Simulation summary

orthorhombic Ti2ZnN in Cmcm; revTPSS; volume 12.4 Å³ per atom
WCo2Ru in Cmcm; r2SCAN meta-GGA; volume 12.4 Å³ per atom
Y4MgSi3 in I4/mcm; r2SCAN meta-GGA; volume 23.1 Å³ per atom
monoclinic Ag8AuV7F48 in C2/m; r2SCAN meta-GGA; volume 15.0 Å³ per atom